formula & space group & theory & result \\
\hline
orthorhombic Ga1 Ge1 Si1 V9 & Pmm2 & r²SCAN & shortest V–V bond length 2.31 Å; shortest V–Si bond length 2.59 Å; shortest V–Ga bond length 2.64 Å; shortest V–Ge bond length 2.64 Å \\
tetragonal Ir4 La2 Mg1 Sn3 & P-4m2 & r²SCAN & N(EF) with SOC 0.59 per eV per atom \\
monoclinic Br2 Ca1 O1 & Cm & r²SCAN & E_f -1.7 eV/atom \\
monoclinic Gd4 N2 S3 & C2/m & r²SCAN & distance to the convex hull 0.0 meV/atom; cohesive energy 6.00 eV/atom; ρ_calc 6.34 g/cm3 \\
orthorhombic Ba2 Fe4 Nd2 O11 & Cmmm & r2SCAN+U & G 83.8 GPa; Young's modulus 214 GPa; Poisson coefficient 0.28; ρ_calc 6.57 g/cm3; bulk modulus B 159 GPa; universal anisotropy index A^U 0.21 \\
hexagonal Co1 Ga3 Nb2 & P63/mmc & r²SCAN & shortest Co–Ga bond length 2.46 Å; shortest Nb–Nb bond length 2.88 Å \\
rhombohedral As2 Po4 Sn1 & R-3m & r2SCAN+rVV10 & EFG Vzz (As) -0.75 ×10²¹ V/m²; quadrupole asymmetry parameter for arsenic 0.00; As quadrupolar coupling constant CQ (absolute value) 5.65 MHz; highest As NQR frequency 2.83 MHz \\
tetragonal Ga1 Ti2 V1 & P4/mmm & r²SCAN & titanium 3d occupation number per atom 2.9; centroid of the occupied Ti 3d PDOS (EF = 0) -1.57 eV; vanadium 3d occupation number per atom 3.9; centroid of the occupied V 3d PDOS (EF = 0) -1.63 eV; gallium 4s occupation number per atom 1.2; centroid of the occupied Ga 4s PDOS (EF = 0) -6.90 eV \\
orthorhombic B4 Mo3 Ti1 V2 & Amm2 & r²SCAN & G 208 GPa; Young's modulus 502 GPa; Poisson coefficient 0.21; ρ_calc 7.41 g/cm3; bulk modulus B 285 GPa; universal anisotropy index A^U 0.04 \\
monoclinic Gd1 O8 Rb1 Se2 & C2/m & r²SCAN & Weiss temperature -0.43 K \\
rhombohedral I1 S1 Sm1 & R-3m & r2SCAN+rVV10 & in-plane (ab) hole effective mass 1.2 m0; effective hole mass along the crystallographic c axis 0.57 m0 \\
tetragonal Fe1 Ni12 Sb3 & P4/mmm & r²SCAN & E_f -0.1 eV/atom \\
Sc6RhPd2 & Immm & r²SCAN & total magnetic moment per atom 0.0 Bohr magnetons per atom \\
orthorhombic Co1 Ge1 Mg1 & Pnma & r²SCAN & Co quadrupolar coupling constant CQ (absolute value) 24.7 MHz; highest Co NQR frequency 5.20 MHz; EFG Vzz (Ge) 8.04 ×10²¹ V/m²; quadrupole asymmetry parameter for germanium 0.05; Ge quadrupolar coupling constant CQ (absolute value) 38.1 MHz; highest Ge NQR frequency 6.35 MHz \\
triclinic C11H8AgN3O3S & P-1 & r2SCAN+rVV10 & E_f -0.1 eV/atom \\
orthorhombic Al4 Pt4 Th3 & Immm & r²SCAN & unscreened Drude plasma energy 3.55 eV; lowest unscreened intraband plasma energy over electric-field directions 3.06 eV; lowest plasmon energy 15.40 eV; total solar absorptance of an opaque surface 43 %; T_vis of a 10 nm film 25 %; hyperbolic bandwidth 0.00 eV \\
hexagonal Cr1 Ga1 La3 S7 & P63 & r²SCAN & lanthanum 5d occupation number per atom 1.7; lanthanum 4f occupation number per atom 0.2; occupied La 4f band center relative to the valence band maximum -3.02 eV; gallium 4s occupation number per atom 0.9; occupied Ga 4s band center relative to the valence band maximum -9.09 eV; gallium 4p occupation number per atom 1.6 \\
hexagonal Po1 Zr1 & P63/mmc & r²SCAN & incompressibility 86 GPa \\
tetragonal Ge4 Mg1 Sr2 Zn3 & P-4m2 & r²SCAN & unscreened Drude plasma energy 4.85 eV; lowest unscreened intraband plasma energy over electric-field directions 1.44 eV; lowest plasmon energy 13.30 eV; total solar absorptance of an opaque surface 46 %; T_vis of a 10 nm film 25 %; hyperbolic bandwidth 0.53 eV \\
rhombohedral Na7 O24 S6 Ta1 & R-3 & r²SCAN & distance to the convex hull 0.0 meV/atom; cohesive energy 4.60 eV/atom; ρ_calc 3.07 g/cm3; formation energy per atom including spin-orbit coupling -1.935 eV/atom \\
orthorhombic Al1 Co1 Fe1 Si1 & Pmmm & r²SCAN & Curie point temperature 87 K; mean-field transition temperature TMF 148 K; Weiss temperature 148 K; energy width of the spin-wave spectrum 281 meV \\
tetragonal Br3 Cs2 O2 Rb5 & I4/mmm & r2SCAN+rVV10 & distance to the convex hull 10 meV/atom; cohesive energy 2.91 eV/atom; ρ_calc 3.81 g/cm3 \\
Ba2ThTcO6 & Fm-3m & r2SCAN shifted to the HSE06 gap & optical absorption edge at 10 μm⁻¹ (direct transitions only) 3.59 eV; direct optical absorption coefficient α at λ = 589 nm 0.00 per μm; theoretical maximum power conversion efficiency of a 0.5 μm thick solar cell from direct absorption 0.9 % \\
monoclinic Co2 Pd1 Rb2 S4 & C2/m & r²SCAN & sulfur 3p occupation number per atom 4.7; occupied S 3p band center relative to the valence band maximum -3.80 eV \\